{"compound": "the gas-phase reaction Ba(iPrCp)2 → Ba(iPrCp) + iPrCp", "method": "a collision-limit estimate on PBE0-D3(BJ)", "remark": "not checked against measurements", "upper bound on log10(k∞/s⁻¹) at 200 °C": -18.9, "upper bound on log10(k∞/s⁻¹) at 300 °C": -11.9, "upper bound on log10(k∞/s⁻¹) at 400 °C": -7.0}